Calculated properties

Al3 Ge2 Mg3 Pt1 (No. 189), (10-10) face, 17.5 Å slab by optB88-vdW -> density of states within about 0.2 eV of the Fermi level 0.244 states/eV per atom
Hf2PdH2 (I4/mmm), (101) surface, 9.2 Å film by DFT (PBEsol) -> density of states within about 0.2 eV of the Fermi level 0.677 states/eV per atom
In1 Rh3 (No. 139), (100) face, 3.9 Å slab by DFT (r2SCAN) -> density of states within about 0.2 eV of the Fermi level 1.393 states/eV per atom
Fe1 Ga1 Pt3 (No. 15) by TM -> density of states within about 0.2 eV of the Fermi level 0.463 states/eV per atom, spin polarisation near the Fermi level -23.30 %, largest spin moment on one atom 3.133 μB
Nb1 W1, (111) slab, about 7 Å thick, with tantalum in place of the outermost niobium by HLE17 -> density of states within about 0.2 eV of the Fermi level 1.103 states/eV per atom
Eu (P63/mmc), (0001) surface, 12.2 Å film by hybrid DFT (HSE06) -> density of states within about 0.2 eV of the Fermi level 1.356 states/eV per atom, spin polarisation near the Fermi level 35.48 %, largest spin moment on one atom 7.625 μB
Hf1 S8 Ta1 V2 (No. 10), atomically thin sheet, 2L by r²SCAN+D3(BJ) -> density of states within about 0.2 eV of the Fermi level 0.348 states/eV per atom, spin polarisation near the Fermi level 84.16 %, largest spin moment on one atom 1.446 μB
Hf2Zr2C3 (P-1), (001) surface, 5.6 Å film by DFT (PBEsol) -> density of states within about 0.2 eV of the Fermi level 0.837 states/eV per atom
Ga2 Ni1 Sc1 (No. 63), (010) face, 14.2 Å slab by DFT (PBEsol) -> density of states within about 0.2 eV of the Fermi level 0.585 states/eV per atom
Ga3 Nb1 Ti4 (No. 140), (100) face, 10.1 Å slab by DFT (r2SCAN) -> density of states within about 0.2 eV of the Fermi level 0.606 states/eV per atom, spin polarisation near the Fermi level 8.51 %, largest spin moment on one atom 1.104 μB
CaIrSn (P4/nmm), (100) surface, 6.6 Å film by DFT (r2SCAN) (remark: doubtful) -> density of states within about 0.2 eV of the Fermi level 0.500 states/eV per atom
Al1 C2 In1 V4 (No. 187), (11-20) face, 4.4 Å slab by DFT (PBEsol) -> density of states within about 0.2 eV of the Fermi level 0.471 states/eV per atom
Ca1 Ga1 Si1 Zn2 (No. 119) by mBEEF -> density of states within about 0.2 eV of the Fermi level 0.213 states/eV per atom
Ag5Cu (P-3m1), (11-20) surface, 8.5 Å film by DFT-LDA (remark: doubtful) -> density of states within about 0.2 eV of the Fermi level 0.217 states/eV per atom
Ca1 P1 Pt3 (No. 107), (100) face, 6.0 Å slab by DFT (r2SCAN) (remark: doubtful) -> density of states within about 0.2 eV of the Fermi level 0.399 states/eV per atom
Ge2 La2 N1 Sc2 (No. 139) by hybrid DFT (HSE06) -> density of states within about 0.2 eV of the Fermi level 0.606 states/eV per atom
L10 AuCu, (101) face, 11.1 Å slab by WC -> density of states within about 0.2 eV of the Fermi level 0.318 states/eV per atom
Co2 Si1 Ti1, (110) slab, about 8 Å thick, with nickel in place of the outermost cobalt by SOGGA -> density of states within about 0.2 eV of the Fermi level 0.759 states/eV per atom, spin polarisation near the Fermi level 12.20 %
B2 Co1 Mo2 (No. 71), (100) face, 11.0 Å slab by DFT-LDA -> density of states within about 0.2 eV of the Fermi level 0.714 states/eV per atom
Rh3 Ru4 (No. 176), (0001) face, 8.5 Å slab by DFT (r2SCAN) -> density of states within about 0.2 eV of the Fermi level 1.290 states/eV per atom
Ge1 Ni2 V1, (010) slab, ~8 Å thick, indexed on the ordered crystal's axes by DFT (PBEsol) -> density of states within about 0.2 eV of the Fermi level 0.804 states/eV per atom
Al2 Ti1 (No. 59), (010) face, 3.7 Å slab by DFT (r2SCAN) -> density of states within about 0.2 eV of the Fermi level 1.237 states/eV per atom
SrSnS2F (P4/nmm) by hybrid DFT (HSE06) -> density of states within about 0.2 eV of the Fermi level 0.148 states/eV per atom
In4 Ni3 (No. 12), (001) face, 9.8 Å slab by hybrid DFT (HSE06) -> density of states within about 0.2 eV of the Fermi level 0.441 states/eV per atom